DFT results

- YIn2AlN4 (space group Pm): HSE06 hybrid DFT theoretical smallest valence-to-conduction band gap at the same k-point 2.014 eV